Formula  Space group  Case  Theory  Remark  Result
orthorhombic AuI  Fddd  Ni_Au, 1/16 substitution  hybrid DFT (HSE06)  -  calculated largest Eg near the Fermi energy 2.289 eV; calculated E_LUMO − E_HOMO 2.289 eV; net spin magnetic moment per cell 1 μB; max. atomic spin moment ms 0.978 μB
orthorhombic Cu₂GeS₃  Imm2  Cd_Cu, 1/10 substitution  DFT (LDA)  -  electronic DOS in a window of about ±0.4 eV centered on the Fermi energy 0.135 states/eV per atom
AgCuF6  P312  neutral F vacancy, 24-atom cell  DFT-PBEsol  doubtful: the moment doesn't fit the electron count, so bands are partly filled on this k-mesh  net spin magnetic moment per cell 0.680 μB; max. atomic spin moment ms 0.606 μB
cubic Cr₁₂SnSi₃  Fm3̄  -  OFR2  doubtful: it includes the strain energy of another functional's geometry  heat of formation -0.15 eV per atom
orthorhombic CrIr₃  Pmmn  (001) surface, d_slab = 9.3 Å  hybrid DFT (HSE06)  -  work function φ 5.19 eV
Y4O  Pm-3m  N substituting for O, 1 in 8  r²SCAN+D3(BJ)  -  electronic DOS in a window of about ±0.4 eV centered on the Fermi energy 1.169 states/eV per atom
monoclinic Sc₂FeC₂  C2/m  -  DFT-PBEsol  -  electronic DOS in a window of about ±0.4 eV centered on the Fermi energy 0.617 states/eV per atom; spin polarisation of the electronic states near the Fermi level 7.67 %; max. atomic spin moment ms 0.515 μB
AgTeCl2F4  I4/mmm  -  DFT-PBEsol  -  electronic DOS in a window of about ±0.4 eV centered on the Fermi energy 0.153 states/eV per atom
AlIn5Sb6  P31m  -  DFT-PBEsol  -  polycrystalline longitudinal sound velocity 3.616 km/s; vt (polycrystal) 1.962 km/s; elastic-constant Debye temperature TD 201.8 K
scheelite YNbO₄  -  (101) surface, d_slab = 4.7 Å  DFT-PBEsol  -  EA 2.11 eV
tetragonal MgSc₂Ni  P4/mmm  -  DFT (r2SCAN)  -  unit-cell parameter a 3.226 angstrom; c lattice constant 7.483 angstrom
tetragonal V₂Cr₃  I4/mmm  neutral Cr_V, 25-atom host supercell  DFT (r2SCAN)  -  average outward relaxation of the first-neighbor shell around the defect -0.012 angstrom; largest host-atom relaxation distance 0.022 angstrom
monoclinic LiAuP₂  C2/m  (010) surface, d_slab = 4.8 Å  PET-OMat-S (machine-learned potential)  -  surface energy σ 0.35 J m-2
Co6Cu2AgAl6  Fmmm  -  DFT (r2SCAN)  -  magnetic moment 0.54 μB per atom
tetragonal Li₂MgTiO₄  I4̄m2  -  DFT-PBEsol  -  wavenumber of the lowest-lying optical phonon at the Brillouin zone centre (negative if imaginary) -112.9 cm⁻¹
monoclinic La₂ZnTiO₆  P2₁/c  (010) surface, d_slab = 5.6 Å  MACE-MPA-0 (machine-learned potential)  -  surface energy σ 0.84 J m-2
Sr3MgY3S8  R-3m  -  hybrid DFT (HSE06)  -  electronic DOS in a window of about ±0.4 eV centered on the Fermi energy 0.181 states/eV per atom
rhombohedral Hf₃S₂SeTe₃  R3  2D form, number of layers: 2  HSEsol  -  calculated direct band gap 1.188 eV
monoclinic Zr₂TiSn₂Se₁₀  C2/m  2D form, number of layers: 2  DFT (LDA)  -  ionisation energy 5.90 eV
orthorhombic Ga₃AlP₂Sb₂  Cmm2  neutral Vac_Al, pure-element reservoirs, 32-atom supercell  DFT (r2SCAN)  -  energy of formation 2.88 eV
trigonal Y₃Co₂  P3̄m1  (0001) surface, d_slab = 11.6 Å  DFT (LDA)  -  work function φ 2.77 eV
hexagonal La₂Cu₂GeSn  P6̄m2  -  vdW-DF3-opt1  doubtful: it includes the strain energy of another functional's geometry  heat of formation -0.63 eV per atom
monoclinic Ti₈C₂N  C2/m  -  DFT (r2SCAN)  -  electronic DOS in a window of about ±0.4 eV centered on the Fermi energy 0.793 states/eV per atom
cubic PdHg  P2₁3  (001) surface, d_slab = 7.8 Å  DFT-PBEsol  -  work function φ 4.68 eV
Cu6Ag4ZnCd  Amm2  -  MACE-MPA-0 (machine-learned potential)  -  modulus of rigidity (Hill average) 26.55 GPa; E_Hill 73.10 GPa; maximum zone-centre vibrational frequency of the computational cell 187.3 cm⁻¹; Hill-averaged Poisson ratio 0.377; polycrystalline longitudinal sound velocity 3.828 km/s; vt (polycrystal) 1.703 km/s
tetragonal Li₃Hg₂In₃S₈  P4̄  -  DFT-PBEsol  -  B0 44 GPa
orthorhombic Mg₆Zn₂S₃O₂SeTe₂  Pmm2  -  MS0  doubtful: it includes the strain energy of another functional's geometry  enthalpy of mixing ΔH_mix from the Pmm2 end members Zn₈S₃O₂SeTe₂ and Mg₈S₃O₂SeTe₂ 49.32 meV/atom
Sn2TeSe6  -  neutral Te-on-Sn antisite in a sheet, 27-atom cell  hybrid DFT (HSE06)  -  vertical distance between the top and bottom atoms 3.305 angstrom; average outward relaxation of the first-neighbor shell around the defect 0.078 angstrom; largest host-atom relaxation distance 0.143 angstrom
monoclinic Cu₂InSe₂S  Cc  (010) surface, d_slab = 5.9 Å  HSE12s  -  work function φ 6.18 eV
stannite Cu₂ZnSnS₄  -  Mn_Cu, dopant: Mn, 25%  DFT-PBEsol  doubtful: the moment doesn't fit the electron count, so bands are partly filled on this k-mesh  net spin magnetic moment per cell 4.3 μB; max. atomic spin moment ms 3.704 μB
monoclinic Ti₁₆Cu₂Ag₉  C2/m  large pair separation  DFT (LDA)  -  electronic DOS in a window of about ±0.4 eV centered on the Fermi energy 0.931 states/eV per atom
monoclinic TiMnO₄  P2/c  -  PBEsol+DMFT  not the ground state  maximum PM-phase persistent d-shell moment 2.924 μB; maximum equal-time d-shell moment 3.124 μB